Relaxed structures from a DFT study of interstitial H near the interface of HfO2 on Ge(001)

They can include metastable forms and reference structures, such as a clean host or a free molecule. Learned potentials proposed many of the starting structures, and made any amorphous part.

A periodic cell (Ge88H5Hf37O86, charge +1), relaxed in r2SCAN:
216
Lattice="11.3521 0 0 0 11.3521 0 -0.0988 -0.4446 27.7928" pbc="T T T"
Ge 0.317 2.416 0.458
Ge 8.113 5.479 0.522
Ge 5.859 7.929 0.491
Ge 2.618 0.032 0.607
Ge 5.091 3.198 0.63
Ge 3.283 4.97 0.638
Ge 11.017 8.72 0.564
Ge 8.789 11.243 0.697
Ge 9.756 6.961 1.74
Ge 7.069 9.758 1.723
Ge 4.187 1.346 1.921
Ge 1.433 4.064 1.919
Ge 4.189 6.869 1.921
Ge 6.903 4.052 2.034
Ge 1.299 9.87 1.987
Ge 10.074 1.376 2.071
Ge 11.278 5.57 3.171
Ge 5.654 11.204 3.196
Ge 2.775 8.382 3.271
Ge 8.447 8.392 3.279
Ge 2.759 2.654 3.428
Ge 8.481 2.726 3.357
Ge 5.625 5.58 3.448
Ge -0.002 11.242 3.517
Ge 7.062 1.241 4.695
Ge 9.901 4.203 4.721
Ge 1.347 6.952 4.665
Ge 4.231 9.824 4.682
Ge 4.193 4.117 4.783
Ge 7.058 7.026 4.784
Ge 9.857 9.784 4.764
Ge 1.41 1.302 4.905
Ge 5.664 2.697 6.126
Ge 2.772 5.569 6.126
Ge 11.317 8.372 6.126
Ge 11.307 2.779 6.191
Ge 8.5 5.616 6.17
Ge 5.634 8.443 6.167
Ge 2.867 11.219 6.21
Ge 8.464 11.23 6.156
Ge 7.069 4.151 7.537
Ge 4.188 6.998 7.54
Ge 1.389 9.788 7.549
Ge 4.288 1.316 7.608
Ge 9.876 1.326 7.564
Ge 1.398 4.194 7.599
Ge 9.923 7.011 7.611
Ge 7.074 9.845 7.597
Ge -0.027 -0.114 8.937
Ge 5.63 5.581 8.935
Ge 5.705 -0.088 9.029
Ge 2.852 2.771 8.982
Ge 8.498 2.781 8.979
Ge -0.003 5.609 9.021
Ge 2.788 8.392 8.987
Ge 8.524 8.467 9.018
Ge 1.4 1.317 10.308
Ge 7.058 7.013 10.329
Ge 4.235 9.818 10.348
Ge 7.129 1.363 10.421
Ge 4.242 4.214 10.439
Ge 9.95 4.172 10.406
Ge 1.37 7.04 10.476
Ge 9.957 9.885 10.482
Ge 2.824 -0.083 11.696
Ge 8.53 5.674 11.734
Ge 0.032 2.699 11.773
Ge 5.695 2.77 11.81
Ge 5.631 8.395 11.758
Ge 8.607 0.042 11.888
Ge 2.753 5.59 11.872
Ge 0.02 8.489 11.97
Ge 4.163 1.366 13.111
Ge 7.286 4.106 13.132
Ge 7.055 9.939 13.062
Ge 4.191 7.006 13.248
Ge 1.326 4.144 13.257
Ge 9.908 7.017 13.323
Ge 1.526 9.971 13.311
Ge 10.092 1.383 13.414
Ge 5.906 5.673 14.285
Ge 5.516 -0.13 14.422
Ge 10.835 5.114 14.502
Ge 8.219 8.397 14.513
Ge 2.695 2.611 14.61
Ge 9.139 3.319 14.589
Ge 3.205 8.788 14.637
O 6.793 7.256 14.696
Ge 0.404 0.193 14.874
O 4.394 10.063 15.255
H 6.303 0.556 15.554
O 1.63 1.419 15.573
O 3.833 3.204 15.751
H 11.293 5.383 15.922
O 5.875 5.264 16.018
O 2.579 8.54 16.239
O 8.053 8.864 16.238
O 8.734 3.053 16.301
O 3.026 5.789 16.259
O 11.014 10.84 16.271
O 8.49 5.986 16.655
Hf 6.621 7.161 16.835
O -0.042 7.966 17.03
O 5.008 8.139 17.176
O 4.326 0.634 17.396
Hf 7.518 4.22 17.438
Hf 4.052 4.502 17.352
Hf 1.844 6.949 17.397
O 8.062 0.574 17.505
O 5.803 3.09 17.498
Hf 4.066 9.861 17.57
O 2.111 10.657 17.578
Hf 2.394 1.28 17.893
O 2.318 3.332 17.898
O 0.279 5.678 17.87
Hf 6.21 1.197 18.026
Hf 0.283 9.768 17.963
Hf 8.141 9.901 18.11
Hf 9.85 6.775 18.167
O 6.139 10.348 18.223
O 5.84 5.693 18.343
O 7.661 7.775 18.508
O 0.485 1.288 18.638
Hf 9.718 1.603 18.551
O 9.907 10.91 18.686
O 2.846 5.666 18.797
O 10.476 3.537 18.91
O 8.313 5.301 18.939
O 1.9 8.357 18.872
O 8.033 2.766 18.973
O 9.947 8.644 19.033
Hf 0.993 4.247 19.134
O 4.014 9.919 19.595
O 5.787 0.991 19.938
O 2.846 1.107 19.872
O 4.237 3.731 19.931
Hf 6.797 6.499 19.908
O 0.596 10.285 20.014
O 10.242 6.146 20.083
O 7.87 10.224 20.148
Hf 9.133 4.141 20.421
O 5.987 8.213 20.521
O 10.061 1.479 20.636
Hf 5.819 10.278 20.648
O 1.211 2.92 20.73
Hf 2.434 9.125 20.705
Hf 9.804 9.981 20.716
Hf 0.89 0.91 20.822
Hf 3.409 5.434 20.784
O 1.306 5.42 20.877
Hf 4.424 2.083 20.962
O 7.882 5.535 21.311
O 3.351 7.382 21.262
O 5.375 5.797 21.435
O 10.49 4.352 21.917
Hf 10.903 6.624 21.913
O 9.431 8.361 21.855
O 8.108 3.117 21.982
O 0.81 8.291 21.978
O 4.154 9.583 22.042
O 1.936 10.84 22.041
O 5.35 0.36 22.317
O 10.756 10.973 22.265
Hf 5.118 7.783 22.377
O 8.156 0.305 22.503
O 3.131 1.779 22.479
Hf 1.002 3.924 22.501
O 3.038 4.443 22.542
O 5.327 3.144 22.615
Hf 9.475 1.725 22.688
Hf 6.778 4.538 22.69
O 6.692 9.27 22.739
O 0.308 1.944 23.066
Hf 3.556 -0.105 23.299
O 0.789 5.818 23.448
O 9.525 6.393 23.432
O 6.704 6.749 23.357
Hf 0.592 9.743 23.391
Hf 8.337 8.152 23.651
Hf 6.758 -0.18 23.822
Hf 3.763 3.241 23.989
O 2.464 9.693 24.221
O 4.51 7.478 24.313
O 9.502 3.361 24.409
O 10.338 8.926 24.41
O 1.671 3.631 24.584
O 7.264 4.644 24.631
O 9.626 0.908 24.665
O 4.924 10.491 24.723
O 2.885 1.354 24.874
O 6.98 1.534 24.93
O 4.699 4.731 24.93
O 8.015 9.88 24.874
Hf 0.887 1.641 25.041
O 0.392 -0.328 25.094
Hf 9.235 5.335 25.083
Hf 6 6.279 25.271
Hf 1.39 5.596 25.369
O 8.058 7.01 25.477
Hf 3.81 8.985 25.536
Hf 9.793 10.48 25.599
Hf 8.566 2.248 25.802
O 2.16 7.509 25.813
O 10.976 5.623 26.076
H 1.548 7.957 26.414
O 10.985 2.3 26.608
O 5.245 7.838 26.64
O 8.58 4.087 26.927
O 2.496 4.867 26.886
O 8.622 0.434 27.008
H 5.48 2.365 27.018
H 0.095 7.764 27.026
O 3.231 9.9 27.21
O 1.451 0.811 27.597
O 6.647 6.012 27.589
O 9.882 9.642 27.616

A periodic cell (Ge88H5Hf37O86, charge -1), relaxed in r2SCAN:
216
Lattice="11.3521 0 0 0 11.3521 0 -0.0988 -0.4446 27.7928" pbc="T T T"
Ge 7.811 5.618 0.305
Ge 0.393 2.502 0.507
Ge 3.347 5.25 0.507
Ge 6.319 7.903 0.545
Ge 11.116 8.733 0.524
Ge 5.088 3.368 0.566
Ge 2.673 0.13 0.662
Ge 8.846 11.278 0.715
Ge 9.708 6.979 1.584
Ge 1.512 4.26 1.829
Ge 4.36 7.084 1.841
Ge 7.027 9.942 1.754
Ge 4.221 1.518 1.914
Ge 6.917 4.17 2.006
Ge 1.324 9.94 1.984
Ge 10.125 1.44 2.068
Ge 11.306 5.708 3.096
Ge 5.691 0.057 3.223
Ge 2.844 8.467 3.237
Ge 8.488 8.495 3.189
Ge 8.517 2.832 3.318
Ge 2.784 2.82 3.386
Ge 5.628 5.677 3.425
Ge 0.042 -0.036 3.523
Ge 1.396 7.039 4.638
Ge 7.105 1.381 4.723
Ge 9.963 4.305 4.67
Ge 7.111 7.118 4.726
Ge 9.883 9.837 4.74
Ge 4.275 9.935 4.654
Ge 4.226 4.223 4.787
Ge 1.454 1.417 4.868
Ge 8.499 -0.053 6.139
Ge 5.689 2.805 6.146
Ge 2.797 5.651 6.129
Ge 8.532 5.693 6.134
Ge 0.001 8.439 6.112
Ge 5.674 8.519 6.128
Ge 2.898 -0.043 6.186
Ge -0.022 2.858 6.169
Ge 7.103 4.24 7.542
Ge 4.23 7.069 7.526
Ge 1.419 9.863 7.536
Ge 4.318 1.382 7.608
Ge 9.911 1.388 7.553
Ge 1.425 4.253 7.593
Ge 9.954 7.069 7.599
Ge 7.104 9.904 7.581
Ge -0.01 -0.065 8.942
Ge 5.654 5.648 8.948
Ge 5.726 -0.047 9.024
Ge 2.865 2.813 8.987
Ge 8.518 2.829 8.973
Ge 0.012 5.648 9.02
Ge 2.813 8.444 8.976
Ge 8.541 8.512 9.015
Ge 1.42 1.345 10.327
Ge 7.157 1.391 10.419
Ge 9.972 4.201 10.413
Ge 4.26 4.252 10.44
Ge 7.083 7.06 10.351
Ge 4.264 9.845 10.352
Ge 1.395 7.071 10.471
Ge 9.971 9.919 10.489
Ge 2.833 -0.089 11.707
Ge 8.55 5.699 11.746
Ge 0.034 2.709 11.796
Ge 5.709 2.785 11.803
Ge 5.645 8.421 11.789
Ge 8.612 0.058 11.916
Ge 2.759 5.605 11.888
Ge 0.028 8.499 11.969
Ge 4.184 1.36 13.098
Ge 7.307 4.109 13.124
Ge 7.072 9.944 13.116
Ge 1.328 4.145 13.281
Ge 4.203 7.007 13.271
Ge 9.926 7.029 13.349
Ge 1.533 9.946 13.325
Ge 10.112 1.373 13.457
Ge 5.926 5.664 14.288
Ge 5.489 -0.149 14.451
Ge 10.838 5.114 14.535
Ge 2.711 2.582 14.59
Ge 9.135 3.312 14.611
Ge 8.241 8.395 14.575
O 6.834 7.225 14.723
Ge 3.168 8.732 14.696
Ge 0.412 0.121 14.923
O 4.343 10.049 15.265
H 6.259 0.532 15.6
O 1.699 1.332 15.554
O 3.879 3.231 15.661
O 5.876 5.241 16.017
H 11.284 5.386 15.957
O 2.915 5.721 16.231
O 8.668 3.022 16.301
O 2.554 8.476 16.31
O 8.058 8.805 16.311
O 11.061 10.665 16.282
O 8.485 5.928 16.733
Hf 6.633 7.125 16.867
O 11.255 7.826 17.101
O 5.017 8.117 17.129
Hf 4.038 4.486 17.32
O 4.305 0.578 17.389
Hf 1.775 6.833 17.449
O 5.764 3.024 17.486
Hf 7.463 4.164 17.463
O 8.085 0.47 17.554
Hf 4.059 9.824 17.575
O 2.065 10.581 17.663
Hf 2.343 1.2 17.866
O 2.423 3.267 17.883
Hf 6.223 1.133 18.027
O 0.235 5.537 18.021
Hf 0.242 9.627 18.064
O 0.363 1.639 18.201
Hf 8.178 9.803 18.238
O 5.789 5.636 18.335
Hf 9.805 6.678 18.292
O 6.12 10.279 18.265
Hf 9.708 1.509 18.599
O 7.604 7.702 18.591
O 2.946 5.714 18.763
O 9.959 10.844 18.76
O 7.913 2.639 19.003
O 8.203 5.223 19.003
O 1.741 8.258 18.967
O 10.261 3.469 19.068
Hf 0.849 3.875 19.067
O 9.9 8.581 19.076
O 3.964 9.779 19.593
O 5.698 0.919 19.908
O 2.754 0.981 19.852
O 4.177 3.681 19.951
Hf 6.685 6.4 19.956
O 0.637 10.329 20.121
O 7.813 10.201 20.205
O 10.064 6.068 20.257
Hf 8.879 4 20.509
O 5.93 8.122 20.593
Hf 5.768 10.187 20.624
O 10.166 1.137 20.717
O 1.142 2.705 20.724
O 1.182 5.167 20.746
Hf 3.267 5.377 20.738
Hf 2.389 9.051 20.755
Hf 4.317 1.994 20.884
Hf 9.762 10.252 20.975
Hf 0.993 0.734 21.227
O 7.685 5.391 21.391
O 3.25 7.299 21.372
O 5.229 5.729 21.481
O 10.283 3.716 21.903
Hf 10.762 6.779 21.943
O 0.835 8.205 22.039
O 9.404 8.452 21.96
O 7.879 2.952 22.055
O 4.195 9.528 22.065
O 5.43 0.294 22.289
O 2.041 10.601 22.257
O 8.48 0.115 22.426
O 2.998 1.595 22.392
Hf 0.871 3.816 22.439
Hf 5.048 7.705 22.448
O 2.889 4.325 22.475
O 10.987 10.721 22.527
O 5.174 2.95 22.575
Hf 9.492 1.874 22.814
Hf 6.538 4.437 22.78
O 6.692 9.235 22.78
O 0.363 1.817 23.092
O 0.464 5.605 23.322
Hf 3.671 -0.143 23.357
O 9.386 6.366 23.388
O 6.632 6.741 23.384
Hf 6.938 -0.167 23.675
Hf 8.269 8.131 23.69
Hf 0.83 9.436 23.712
Hf 3.639 3.177 23.913
O 9.621 3.367 24.442
O 4.751 4.701 24.527
H 2.592 7.562 24.526
O 4.425 7.569 24.457
O 10.379 8.807 24.538
O 2.769 9.75 24.494
O 1.592 3.586 24.599
O 7.293 4.588 24.597
O 9.925 0.939 24.744
O 7.376 1.553 24.665
O 2.901 1.336 24.84
O 1.647 7.531 24.789
O 5.192 10.696 24.817
O 8.072 9.9 24.856
Hf 0.844 1.52 25.109
Hf 9.182 5.325 25.082
Hf 1.242 5.572 25.258
Hf 5.953 6.199 25.326
O 0.53 10.87 25.262
O 7.996 6.956 25.535
Hf 9.864 10.425 25.607
Hf 4.267 9.236 25.732
Hf 8.751 2.259 25.891
O 10.907 5.638 26.095
O 10.996 2.325 26.658
O 2.62 5.319 26.734
O 5.545 7.889 26.703
O 8.62 4.09 26.923
O 8.649 0.434 26.992
H 5.481 2.431 26.985
H 0.415 7.938 27.034
O 6.184 5.279 27.113
O 3.432 10.012 27.327
O 1.523 0.907 27.582
O 9.93 9.662 27.613

A periodic cell (Ge88H5Hf37O86, charge +1), relaxed in r2SCAN:
216
Lattice="11.3521 0 0 0 11.3521 0 -0.0988 -0.4446 27.7928" pbc="T T T"
Ge 5.881 7.981 0.444
Ge 11.074 8.847 0.416
Ge 0.398 2.506 0.484
Ge 8.197 5.529 0.502
Ge 2.677 0.098 0.649
Ge 8.745 0.034 0.655
Ge 5.147 3.257 0.669
Ge 3.334 5.022 0.706
Ge 9.848 7.053 1.648
Ge 7.09 9.822 1.694
Ge 4.239 6.934 1.936
Ge 4.241 1.406 1.96
Ge 10.104 1.442 2.042
Ge 1.493 4.11 1.986
Ge 6.969 4.13 2.04
Ge 1.3 9.927 1.963
Ge 11.306 5.636 3.159
Ge 8.498 8.436 3.223
Ge 5.686 11.234 3.211
Ge 2.789 8.439 3.256
Ge 8.52 2.776 3.358
Ge 2.806 2.692 3.477
Ge 5.671 5.634 3.458
Ge 0.008 11.293 3.498
Ge 7.1 1.278 4.696
Ge 9.932 4.254 4.718
Ge 1.377 6.996 4.665
Ge 9.878 9.82 4.75
Ge 4.245 9.859 4.686
Ge 4.241 4.166 4.805
Ge 7.112 7.079 4.769
Ge 1.423 1.328 4.911
Ge 5.695 2.72 6.138
Ge 2.794 5.603 6.136
Ge -0.02 8.402 6.123
Ge 8.484 -0.099 6.161
Ge 11.323 2.809 6.194
Ge 8.52 5.647 6.171
Ge 5.657 8.468 6.159
Ge 2.872 11.238 6.217
Ge 7.096 4.171 7.548
Ge 4.298 1.332 7.607
Ge 9.894 1.345 7.574
Ge 1.418 4.21 7.604
Ge 4.213 7.023 7.551
Ge 9.942 7.029 7.613
Ge 1.4 9.804 7.564
Ge 7.083 9.864 7.601
Ge 5.638 5.583 8.945
Ge -0.02 -0.105 8.955
Ge 5.695 -0.085 9.033
Ge 2.858 2.772 8.991
Ge 8.509 2.787 8.999
Ge 0.002 5.608 9.024
Ge 2.794 8.401 9.005
Ge 8.528 8.471 9.019
Ge 1.409 1.317 10.334
Ge 7.069 7.008 10.334
Ge 7.116 1.358 10.422
Ge 4.245 4.206 10.448
Ge 9.97 4.167 10.429
Ge 4.228 9.829 10.379
Ge 1.369 7.029 10.481
Ge 9.954 9.881 10.488
Ge 8.535 5.661 11.746
Ge 2.806 -0.086 11.752
Ge 0.039 2.679 11.814
Ge 5.689 2.757 11.829
Ge 5.629 8.378 11.759
Ge 8.58 0.025 11.882
Ge 2.747 5.569 11.879
Ge 0.004 8.461 11.972
Ge 7.298 4.08 13.138
Ge 7.051 9.907 13.067
Ge 4.166 1.36 13.171
Ge 4.196 6.972 13.24
Ge 1.33 4.138 13.306
Ge 9.901 6.992 13.347
Ge 1.488 9.92 13.335
Ge 10.053 1.341 13.415
Ge 5.905 5.629 14.29
Ge 5.506 -0.187 14.439
Ge 10.823 5.093 14.544
Ge 8.196 8.358 14.531
Ge 9.138 3.282 14.615
Ge 3.182 8.726 14.637
Ge 2.626 2.54 14.68
O 6.768 7.216 14.694
Ge 0.272 0.075 14.891
O 4.376 9.998 15.245
O 1.486 1.332 15.527
H 6.314 0.472 15.574
O 5.857 5.187 16.01
H 11.272 5.356 15.968
O 3.513 2.839 16.143
O 2.573 8.454 16.242
O 7.993 8.801 16.248
O 8.738 2.994 16.332
O 10.889 10.784 16.324
O 2.995 5.634 16.378
O 8.46 5.925 16.67
Hf 6.568 7.104 16.837
O -0.022 7.911 17.035
O 4.957 8.065 17.194
O 4.312 0.532 17.339
Hf 7.489 4.17 17.447
Hf 1.813 6.899 17.44
O 8.055 0.489 17.472
O 5.769 3.022 17.5
Hf 3.965 4.397 17.559
Hf 3.999 9.802 17.561
O 2.066 10.646 17.551
Hf 2.411 1.317 17.689
O 0.239 5.645 17.931
Hf 6.192 1.103 17.955
Hf 0.231 9.714 18.03
O 2.183 3.331 18.132
Hf 8.152 9.812 18.136
Hf 9.811 6.725 18.198
O 6.091 10.275 18.222
O 5.81 5.61 18.356
Hf 9.715 1.55 18.474
O 7.602 7.692 18.512
O 0.489 1.2 18.566
O 9.849 10.891 18.79
O 2.778 5.675 18.918
O 1.848 8.328 18.905
O 9.846 8.617 18.894
O 8.023 2.696 18.971
O 10.45 3.461 18.972
O 8.304 5.236 18.96
Hf 0.883 4.281 19.305
O 3.938 9.885 19.581
O 2.875 1.125 19.747
O 5.747 0.976 19.865
O 4.237 3.764 19.882
Hf 6.772 6.417 19.902
O 0.539 10.207 20.076
O 7.758 10.17 20.119
O 10.225 6.102 20.183
Hf 9.05 4.006 20.456
O 5.945 8.158 20.469
Hf 5.752 10.259 20.547
Hf 0.989 0.863 20.63
O 10.073 1.339 20.582
Hf 2.405 9.094 20.75
O 1.256 2.875 20.834
Hf 4.409 2.082 20.889
Hf 3.39 5.426 20.871
Hf 9.616 10.359 20.901
O 1.234 5.442 21.049
O 7.838 5.435 21.329
O 3.347 7.358 21.327
O 5.37 5.786 21.471
O 10.441 3.861 21.911
Hf 10.967 6.736 21.936
O 9.548 8.562 21.903
O 8.04 2.999 22.037
O 4.173 9.549 22.037
O 2.012 10.839 21.989
O 5.429 0.321 22.232
O 0.904 8.304 22.152
O 8.357 0.135 22.319
Hf 5.199 7.787 22.323
O 10.881 -0.15 22.368
O 3.21 1.752 22.484
O 5.326 3.154 22.502
Hf 1.006 3.865 22.641
O 3.032 4.418 22.586
Hf 9.676 1.818 22.718
Hf 6.775 4.479 22.74
O 6.751 9.226 22.688
Hf 3.642 -0.126 23.278
O 9.495 6.418 23.323
O 0.351 2.029 23.412
O 6.719 6.752 23.427
Hf 0.587 9.871 23.449
O 0.551 5.661 23.565
Hf 8.389 8.193 23.635
Hf 6.871 -0.166 23.687
Hf 3.864 3.192 23.996
O 4.451 7.363 24.255
O 2.421 9.89 24.332
O 9.537 3.363 24.418
O 10.327 9.037 24.439
H 3.554 6.999 24.472
O 9.225 0.932 24.579
O 4.988 10.348 24.629
O 6.682 1.619 24.732
O 1.87 3.671 24.694
O 7.384 4.54 24.702
O 3.123 1.374 24.922
O 4.875 4.707 24.854
O 7.957 9.86 24.877
Hf 9.412 5.351 25.036
O 0.265 -0.151 25.143
Hf 1.141 1.694 25.257
Hf 6.152 6.229 25.327
Hf 1.421 5.665 25.474
O 8.165 6.957 25.469
O 2.324 7.417 25.518
Hf 8.238 2.412 25.625
Hf 3.722 9.015 25.601
Hf 9.699 10.61 25.588
O 10.978 5.744 26.203
O 11.185 2.477 26.641
O 5.26 7.819 26.568
O 8.613 4.104 26.922
H 0.297 8.064 26.887
O 8.499 0.59 26.973
H 5.512 2.417 27.046
O 2.54 4.943 26.968
O 3.337 9.968 27.266
O 1.562 0.899 27.587
O 6.694 6.051 27.581
O 9.85 9.776 27.58

A periodic cell (Ge88H5Hf37O86, charge +1), relaxed in r2SCAN:
216
Lattice="11.3521 0 0 0 11.3521 0 -0.0988 -0.4446 27.7928" pbc="T T T"
Ge 11.026 8.828 0.441
Ge 0.381 2.461 0.474
Ge 5.821 7.955 0.533
Ge 2.654 0.052 0.63
Ge 3.304 5.016 0.611
Ge 8.113 5.523 0.577
Ge 8.702 0.029 0.699
Ge 5.118 3.245 0.675
Ge 9.79 7.052 1.683
Ge 7.053 9.807 1.725
Ge 4.197 1.386 1.945
Ge 1.466 4.114 1.926
Ge 4.166 6.893 1.961
Ge 1.278 9.902 1.967
Ge 10.078 1.44 2.057
Ge 6.912 4.099 2.092
Ge 11.278 5.621 3.147
Ge 5.648 11.233 3.216
Ge 2.746 8.418 3.277
Ge 8.461 8.437 3.256
Ge 2.777 2.704 3.445
Ge 8.494 2.762 3.384
Ge 5.613 5.615 3.487
Ge -0.012 11.282 3.499
Ge 7.068 1.263 4.708
Ge 9.912 4.249 4.723
Ge 1.339 6.976 4.674
Ge 4.217 9.849 4.689
Ge 4.198 4.141 4.821
Ge 7.072 7.069 4.781
Ge 9.859 9.817 4.761
Ge 1.405 1.336 4.895
Ge 5.669 2.711 6.147
Ge 2.76 5.588 6.143
Ge 11.308 8.392 6.13
Ge 11.307 2.806 6.194
Ge 8.499 5.646 6.175
Ge 5.631 8.467 6.168
Ge 2.854 11.245 6.21
Ge 8.461 11.245 6.167
Ge 7.075 4.168 7.546
Ge 4.191 7.009 7.542
Ge 4.282 1.327 7.618
Ge 9.875 1.343 7.566
Ge 1.391 4.207 7.619
Ge 9.921 7.027 7.624
Ge 1.384 9.804 7.552
Ge 7.069 9.859 7.61
Ge 11.316 -0.106 8.941
Ge 5.626 5.586 8.943
Ge 5.693 -0.082 9.043
Ge 2.843 2.774 8.994
Ge 8.498 2.789 8.99
Ge -0.019 5.612 9.043
Ge 2.78 8.394 8.984
Ge 8.517 8.472 9.03
Ge 1.388 1.314 10.32
Ge 7.063 7.004 10.339
Ge 4.225 9.805 10.35
Ge 7.125 1.367 10.43
Ge 4.239 4.21 10.445
Ge 9.944 4.163 10.435
Ge 1.367 7.041 10.485
Ge 9.957 9.885 10.49
Ge 2.796 -0.113 11.694
Ge 0.028 2.686 11.806
Ge 5.684 2.762 11.823
Ge 8.514 5.656 11.764
Ge 5.63 8.385 11.755
Ge 8.607 0.039 11.893
Ge 2.746 5.579 11.877
Ge 0.008 8.476 11.985
Ge 4.14 1.33 13.087
Ge 7.057 9.928 13.053
Ge 7.261 4.09 13.168
Ge 4.193 6.992 13.236
Ge 1.324 4.142 13.283
Ge 9.9 7.003 13.346
Ge 1.491 9.969 13.339
Ge 10.073 1.368 13.45
Ge 5.891 5.672 14.316
Ge 5.52 -0.137 14.401
Ge 10.823 5.094 14.53
Ge 8.204 8.389 14.52
Ge 2.687 2.569 14.591
Ge 9.121 3.303 14.621
Ge 3.191 8.761 14.609
O 6.808 7.223 14.726
Ge 0.37 0.172 14.939
O 4.429 10.011 15.23
H 6.295 0.58 15.521
O 1.607 1.409 15.586
O 3.906 3.084 15.688
H 11.28 5.327 15.956
O 5.872 5.285 16.055
O 3.052 5.611 16.122
O 2.657 8.445 16.235
O 8.02 8.828 16.241
O 8.751 3.038 16.336
O 11.044 10.775 16.367
O 8.533 5.948 16.723
Hf 6.688 7.147 16.882
O 0.182 7.739 16.891
Hf 4.169 4.395 17.253
O 5.004 7.997 17.273
O 4.364 0.682 17.398
O 5.905 3.042 17.424
Hf 2.01 6.763 17.353
O 2.223 10.626 17.424
O 8.222 0.521 17.52
Hf 7.61 4.215 17.549
Hf 4.183 9.807 17.47
Hf 0.519 9.523 17.837
O 6.173 10.345 17.85
Hf 2.465 1.212 17.861
O 2.404 3.268 17.86
Hf 6.281 1.14 17.983
O 0.414 5.577 17.981
Hf 9.986 6.788 18.113
Hf 8.236 9.883 18.129
O 6.052 5.591 18.412
O 9.971 8.848 18.387
O 0.462 1.351 18.63
Hf 9.697 1.563 18.627
O 7.712 7.754 18.575
O 3.209 5.682 18.681
O 10.404 3.53 18.913
O 1.968 8.205 18.863
O 7.976 2.693 19.034
Hf 0.97 3.982 19.097
O 8.516 5.269 19.069
O 9.693 -0.277 19.425
O 3.987 9.859 19.53
O 0.871 10.264 19.792
O 5.764 0.836 19.876
O 2.843 1.054 19.855
O 4.338 3.583 19.858
Hf 6.923 6.478 19.961
O 10.367 6.744 20.061
O 7.537 9.993 20.073
Hf 9.104 3.952 20.54
O 5.818 8.082 20.546
Hf 3.555 5.262 20.633
Hf 2.351 9.135 20.65
Hf 0.8 0.797 20.703
O 1.486 5.23 20.663
Hf 5.621 10.174 20.687
O 10.003 1.865 20.792
O 1.186 2.781 20.806
Hf 4.447 1.959 20.941
Hf 9.145 10.292 21.218
O 7.901 5.438 21.409
O 5.396 5.764 21.488
O 3.152 7.188 21.576
O 10.553 4.58 21.795
Hf 10.801 6.761 21.953
O 0.801 8.372 22.038
O 9.336 8.455 22.018
O 1.9 10.85 22.025
O 4.06 9.463 22.052
O 10.769 -0.181 22.202
O 8.106 3.078 22.188
H 2.441 6.982 22.217
O 5.343 0.245 22.296
O 8.153 0.18 22.406
O 3.106 4.322 22.413
O 3.2 1.701 22.504
O 5.378 3.073 22.518
Hf 1.066 3.992 22.453
Hf 5.155 7.691 22.473
Hf 9.552 1.798 22.837
Hf 6.731 4.507 22.806
O 6.687 9.175 22.792
Hf 3.531 -0.159 23.338
O 0.227 2.152 23.265
O 0.933 5.92 23.333
Hf 0.533 9.867 23.408
O 6.723 6.661 23.476
O 9.536 6.419 23.552
Hf 8.303 8.119 23.833
Hf 6.668 -0.234 23.907
Hf 3.823 3.167 23.934
O 2.33 9.806 24.321
O 4.512 7.443 24.369
O 10.265 9.075 24.446
O 9.479 3.326 24.492
O 1.823 3.708 24.523
O 9.082 0.899 24.64
O 4.821 4.715 24.734
O 4.9 10.395 24.674
O 6.552 1.587 24.844
O 7.301 4.471 24.791
O 2.988 1.373 24.912
O 0.175 -0.063 25.005
O 7.893 9.839 24.998
Hf 1.027 1.799 25.137
Hf 9.292 5.299 25.192
Hf 1.484 5.73 25.35
Hf 5.981 6.242 25.381
O 8.048 6.936 25.593
Hf 3.595 8.841 25.622
Hf 9.674 10.62 25.635
Hf 8.12 2.408 25.698
O 2.12 7.523 25.79
O 11.042 5.639 26.053
O 11.174 2.467 26.632
O 5.168 7.789 26.68
O 2.641 4.885 26.802
H 0.2 8.009 26.898
O 8.448 0.604 27.024
O 8.578 4.088 27.004
H 5.537 2.421 27.063
O 3.342 9.948 27.261
O 1.483 0.815 27.592
O 6.594 6.003 27.642
O 9.824 9.793 27.606
